Computed values

When an In atom (bonded to 5 O; 3.41 Å from the defect) at an O vacancy holding one H (charge -1; as H on metal; the missing O was bonded to 1 In, 2 Ga and 1 Zn; nearest metals Ga at 1.5 Å, Zn at 1.7 Å, In at 2.4 Å, Ga at 2.5 Å and Ga at 2.9 Å) in amorphous InGaZnO4 is calculated with r²SCAN (remark: such values missed their lab check, which had only other elements; a learned potential made the glass; it may ionize in a larger cell; metals trap two of the electrons, and in HSE06 such forms are almost never as stable as charge +1), the C_Q (e²qQ/h) of ¹¹⁵In is 274 MHz and the asymmetry ηQ of the quadrupole coupling tensor is 0.52. We ran r2SCAN+rVV10 on the band of the symmetric C-H stretch of CH3 bonded to C (6 modes per cell) at the reacting site after the step Si-H* + Mo(NtBu)2(NMe2)2 → Si-Mo(NtBu)2(NMe2)* + HNMe2 on (2×1)-reconstructed Si(100) surface with each dimer atom capped by a single H (cell area 1.2 nm²) (remark: not checked against measurements; the product may have lower forms) and found that its IR intensity per cell from the dynamic dipole normal to the surface is 36 km/mol. We ran ωB97X-D3(BJ) on the gas-phase oxidative addition Ir(Me-amd)(CO) + H2 → IrH2(Me-amd)(CO) (Me-amd: N,N'-dimethylacetamidinate) and found that its entropy of the singlet transition state for step 2 of 2 relative to the separated reactants at 298 K and 1 bar is -119.4 J/(mol K) and its ZPE contribution to ΔH‡ referenced to infinitely separated reactants (singlet channel, step 2 of 2) is 15.9 kJ mol⁻¹. When diffusion of the Si self-interstitial along the coincidence interface of C54 TiSi2(001) with N-terminated wurtzite AlN(000-1) (matched at 4:9 surface cells, rotated by 0.1°, AlN strained by 2.5% and 1.9%, with a the shortest axis and c the longest) is calculated with GGA-PBEsol (remark: the same calculation in r2SCAN missed its lab check; an idealized interface), the migration energy barrier in the [110] direction is 1.56 eV, the activation energy for in-plane migration normal to [110] is 1.56 eV, the lowest activation energy for migration along the boundary minus that in the bulk is 1.46 eV and the migration barrier in the easiest direction minus the bulk's, plus the segregation energy is -1.43 eV. When an interstitial Br atom in IrSi [#62] (a further low-energy defect structure, host Si dislodged to an off-lattice position by Br taking its site, 6 Ir and 2 Si around the Br atom, which lies 0.14 Å from the closest ideal Si site) is calculated with r²SCAN, the minimum Br-Ir distance is 2.57 Å and the minimum Br-Si distance is 2.87 Å. When CH2CC* dissociation to CHCC* + H* on the HfN(100) surface exposing both Hf and N is calculated with r2SCAN+rVV10//rev-vdW-DF2 (remark: not checked against measurements), the reaction energy with each species adsorbed separately is 0.14 eV. We ran LC-ωPBE-D3(BJ)/SMD//B3LYP-D4 on aqueous-phase scission of the zinc–sulfur bond in Zn(OH)(H2O)2-SH (a molecular model for ZnS) by H3PO4 (3 additional explicit H₂O, etchant at 1 mol L⁻¹, path starting with binding of the new group at the metal center) (remark: this method missed its lab check; the change with temperature is unreliable; the metal has fewer neighbors than in many solids, so may react far more easily than its film; the metal may hold too few waters; ωB97M-V's barriers on metals are below measured ones) and found that its log10 of the Eyring rate constant per bond (s⁻¹) at 80 °C and 1 M etchant is 4.1 and its log10 of the Eyring rate constant per bond (s⁻¹) at 160 °C and 1 M etchant is 5.7. We ran r²SCAN on an O atom (bonded to 1 In, 1 Ga and 2 Zn; 2.81 Å from the defect) at an O vacancy with one H 3.7 Å away (charge +1; as H on metal; the missing O was bonded to 3 In and 2 Zn; the metals nearest to the vacant site are Zn at 2.2 Å, In at 2.2 Å, In at 2.3 Å, In at 2.5 Å and Zn at 2.5 Å) in non-crystalline In–Ga–Zn oxide with [In]:[Ga]:[Zn] = 2:1:3 (remark: not checked against measurements; a learned potential made the glass; without the cell's charged background, about 0.2 eV higher per unit of positive charge; with the core hole its sign may differ) and found that its ΔEB(O 1s, initial state) with respect to the pristine-film O average is 0.51 eV and its initial-state contribution to the O 1s binding energy shift, referenced to the same atom with no defect present is 0.06 eV. We ran r²SCAN on diffusion of interstitial Au in Mo2C [#60] (a < c < b) and found that its Bader charge of Au in the lowest-energy configuration is -1.12 e, its m_Au, lowest-energy state is 0 μ_B, its relaxation volume Ω_rel of the lowest-energy state is 22.9 Å^3 and its d_min(Au-Mo) in the lowest-energy configuration is 2.39 Å. We ran DD-PBE0 on HSE06 geometries on the Zn-S pair (Zn_Al–S_N) in w-AlN (charge +1, spin 1/2, about Cs symmetry, nucleus: N with 3 Al at 1.91 Å and 1 Zn at 2.14 Å, with the most spin) and found that its isotropic ¹⁴N hfcc is 15.9 MHz, its nitrogen-14 anisotropic hyperfine parameter (A∥ − a)/2 is 28.5 MHz, its ¹⁴N nuclear quadrupole coupling constant is 5.24 MHz and its Voronoi atomic spin population ρ is 0.590 electrons. When the reaction Co(EtCp)2* → Co(cyclo[C(CHCH3)CHCHCHCH])(EtCp)* + H* on Si-terminated CoSi2(111) precovered with 4.7 I per nm² (1.49 nm² cell) is calculated with harmonic transition-state theory on optB88-vdW//rev-vdW-DF2 (remark: the same calculation in rev-vdW-DF2 missed its lab check on clean surfaces' barriers; includes a transfer of charge that depends on the cell, and is probably overstated; may be too fast, as any rise to the separated fragments isn't counted), the log10 of the rate constant of the forward reaction in s⁻¹ at 200 °C is 1.9, the log10 of the rate constant of the forward reaction in s⁻¹ at 300 °C is 3.8 and the log10 of the rate constant of the forward reaction in s⁻¹ at 400 °C is 5.2. When Ge_2O≡Ge dangling bond near the Ge(001)/Al2O3 interface (0.3 Å into the Ge from interface 2, the lower (001) face of Ge against Al2O3, total charge 0, reaction: Ge-H → H in one of that atom's back bonds) is calculated with HISS + transition-state theory with a kT/h prefactor (remark: one path at one site in one model; the bonds that change differ from those named; not checked against measurements), the base-10 logarithm of the zero-point-corrected forward rate in s⁻¹ at 125 °C is -3.2 and the base-10 logarithm of the zero-point-corrected forward rate in s⁻¹ at 400 °C is 3.6. When a La dopant on a Hf site in HfB2 [#191] (rich limits from the elemental reference phases or the onset of spontaneous vacancy formation, neglecting secondary compound phases) is calculated with r²SCAN (remark: not checked against measurements; may not be converged with the cell's size), the heat of solution of bulk lanthanum at the Hf-rich limit is 4.80 eV and the heat of solution of bulk lanthanum at the B-rich limit is 1.59 eV. We ran PBE0-D3(BJ)/SMD//B3LYP-D4 on aqueous Si–N bond hydrolysis in the silicon nitride model cluster Si(NH2)3-N(SiH3)2 with assistance from H2PO4⁻ (plus 3 explicit H2O, etchant conc. 1 M, proceeding associatively) (remark: this method missed its lab check; another of the molecules may react from a side branch more easily; a lower path may exist; ωB97M-V's Si-N barriers are far below those from measured etch rates) and found that its largest free energy barrier at 25 °C measured from the reactants or any preceding minimum is 46.0 kJ mol⁻¹ and its log10 of the Eyring rate constant per bond (s⁻¹) at 25 °C and 1 M etchant is 4.7. We ran a mean-field microkinetic model on optB88-vdW//rev-vdW-DF2 (worse than guessing on published processes) on thermal ALD of copper on a Cu(111) surface from Cu(hfac)2 (hfac = hexafluoroacetylacetonate) followed by (CH3)2NNH2 (doses: 10 Pa for 2 s then 100 Pa for 10 s, with 5 s purges, hfac: hexafluoroacetylacetonate) (remark: this model missed its lab check; the precursor already loosens a ligand as it lands; the model has no sink for the precursor's carbon, so any that stays limits growth; no growth of Cu; that may be false, as this functional puts deposition too far uphill) and found that its net Cu deposition per ALD cycle at 100 °C is 0.00 atoms/nm². When the reaction BH2* → BH* + H* (decomposition of an adsorbed fragment; the group's H moves to a surface Si atom that is three or more bonds from its site, and its B atom bonds to a surface Si atom that is two bonds from its site) at the two atoms of one dimer (Si-BH2 and Si-H) on Si0.5Ge0.5(001)-(2×1) at the Si in-plane lattice parameter (ε = −2.0%), otherwise clean (2.36 nm² surface cell) is calculated with transition-state theory on RPBE//r2SCAN+rVV10 (remark: r2SCAN+rVV10 missed its lab check on barriers; a state with two lone dangling bonds may have a lower, spin-polarized form; one random arrangement of the alloy; the surface rearranged as it relaxed), the log10[k(400 °C)/s⁻¹] is -1.4. We ran harmonic transition-state theory on RPBE//rev-vdW-DF2 on the reaction BH* → B* + H* on Pt(111) and found that its log10 of the rate constant of the forward reaction in s⁻¹ at 200 °C is 5.6, its log10 of the rate constant of the forward reaction in s⁻¹ at 300 °C is 6.9, its log10 of the rate constant of the forward reaction in s⁻¹ at 400 °C is 7.8 and its log10 of the reverse rate constant in s⁻¹ at 300 °C, per site at unit coverages is 10.5. When the W primary knock-on atom (PKA) in WSe2 (2H phase, PKA bonded to 6 Se atoms, 150-atom cell at 0 K, r2SCAN+rVV10 lattice constants, PKA launched ~3° off [0001] and 48° from the vector to a bonded neighbour, aimed 0.2 Å wide of the Se atom 4.9 Å in front) is calculated with r2SCAN molecular dynamics (remark: not checked against measurements; from the kinematics of one head-on collision with a free atom), the threshold Xe ion energy for any lasting displacement damage is 16.9 eV and the minimum incident electron energy to transfer the threshold displacement energy (any surviving defect) is 779 keV. We ran ωB97M-V/SMD//B3LYP-D4 on the aqueous cleavage of the Si-N bond of Si(NHSiH3)2(OH)-NHSiH3 (a cluster model of silicon nitride) by H3PO4 with H3O⁺ (3 further explicit waters, etchant at 1 mol/L, its parts already together, a second alternative to the lowest path found, associative path) (remark: this method missed its lab check; ωB97M-V's Si-N barriers are far below those from measured etch rates) and found that its largest free energy barrier at 25 °C measured from the reactants or any preceding minimum is 51.5 kJ mol⁻¹. We ran TASK on V_Si near the interface of SiO2 on strain-relaxed Si0.5Ge0.5(001) (0.8 Å into the Si0.5Ge0.5 from interface 2, at a site bonded to 1 Ge + 2 O + 1 Si) (remark: one site in one model; includes a wider rearrangement of the stack; the same calculation in HSE06 missed its lab check) and found that its effective correlation energy U for defect charge q = +1 is 0.16 eV. When aqueous cleavage of the Ge-O bond of Ge(OH)F2-OSiH3 (a cluster model of SiGe's oxide) by H2O2 with its O-O bond intact (plus 3 explicit H2O, etchant conc. 1 M, proceeding associatively) is calculated with ωB97M-V/C-PCM//B3LYP-D4 (remark: this method missed its lab check), the ΔG for forming the fourth intermediate, an adduct, from the isolated reactants at 25 °C is 15.6 kJ mol⁻¹, the Gibbs free energy of the fifth transition state (Ge–O bond cleavage) relative to the separated reactants at 25 °C is 28.5 kJ mol⁻¹ and the ΔG(separated reactants → product complex) at 25 °C is 20.9 kJ mol⁻¹. When the band of the C-H stretch of CH3 bonded to N (the 4th highest in wavenumber of 7 such; 5 modes per cell) at the reacting site after the step Ta(NMe2)5 → Ta(NMe2)4* + NMe2* on bare Ru(0001) surface (cell area 1.0 nm²) is calculated with GGA-PBEsol (remark: not checked against measurements; another conformer than in r2SCAN+rVV10; the product may have lower forms), the IR intensity per cell from the dynamic dipole normal to the surface is 54 km/mol. When germanium at the coincidence-lattice interface between the (110) face of Mo and the (001) face of TiN (areal solute density 1/0.84 nm⁻², commensurate 12:10 surface cells, θ = 26.2°, ε(TiN) = -1.9%, -4.1%) is calculated with r²SCAN (remark: this method missed its lab check; an idealized interface, with no sites tried inside the TiN; the fracture surfaces are metastable), the solute-induced change in the work of separation per solute atom in the Rice-Wang model, solute on the Mo side after fracture (negative = embrittling) is -1.88 eV and the areal change in interface separation energy caused by the solute, solute left on the Mo surface is -0.36 J/m². When the transition state for gas-phase ligand exchange between Ni(CH3)Cl and Al(CH3)3 to give Ni(CH3)2 and Al(CH3)2Cl (triplet PES, step 2/2) is calculated with ωB97X-D3(BJ), the Al–Cl distance (bond formed in the reaction) is 2.15 Å and the Al-Cl Mayer bond order (bond formed by the reaction) is 1.05.